DFT results

At the LAK level, a neutral Ti vacancy (site 2 of 2) in Ti2Mo2C3 (R3m) (28-atom cell, from the pure elements) (remark: doubtful: it includes the strain energy of another functional's geometry) shows a formation energy of 3.28 eV.

According to GGA-PBE, the (010) Ta₂AsP surface (Imm2) (5.1 Å slab) has a vacuum work function of 4.24 eV.

According to MACE-MPA-0+D3(BJ) (machine-learned potential), a neutral Mg interstitial in MgAl2S2Se2 (I41md) (28-atom cell, from the pure elements) has a formation energy of 0.53 eV.

According to GGA-PBEsol, Y₃BiSe₄ (Pm-3m) has a theoretical density of 6.690 g cm⁻³, a ⟨dNN⟩ of 2.907 Å, a lattice constant a of 5.814 Å, an average distance from Bi to its 6 nearest neighbors of 2.907 Å and an average distance from Y to its 6 nearest neighbors of 2.907 Å.

According to rev-vdW-DF2, an atomically thin sheet of PtSSe (P3m1) (1 monolayer) has a ⟨dNN⟩ of 2.449 Å, a thickness d from the bottommost to the topmost atom of 2.583 Å and a lattice constant a of 3.627 Å.

At the r2SCAN+SOC level, PtSn₄ (Ccce) shows a DOS near EF (about ±0.2 eV) of 0.290 states/eV per atom.

According to GGA-PBE, a neutral C-on-N antisite in TaTiCN (P4/mmm) (32-atom cell, from the pure elements) has a formation energy of 0.79 eV.

According to HSE06@PBE, a sheet of ZrPCl (P3m1) (1 layer) (remark: doubtful) has an ionization potential of 6.21 eV.

According to HSE06@PBE, Pb₂O₃ (P2₁/c) has a computed direct gap Eg,dir of 1.982 eV.

According to GGA-PBEsol, the (0001) surface of Fe2O3 (R-3c) (8.8 Å film) has a DOS near EF (about ±0.2 eV) of 0.767 states/eV per atom, a near-EF spin polarization of -96.36 % and a largest on-site spin moment of 2.974 μ_B.

At the PBE+D3(BJ) level, I substituting for Se (site 2 of 2) in Hf2SSe2Te (P3m1) (5.56% I) (remark: doubtful) shows a DOS near EF (about ±0.4 eV) of 0.204 states/eV per atom.

At the GGA-PBEsol level, a neutral zinc vacancy (V_{Zn}) in CdZnS₂ (R3m) (28 atoms per supercell, pure elements as reference) shows a formation energy of 4.03 eV.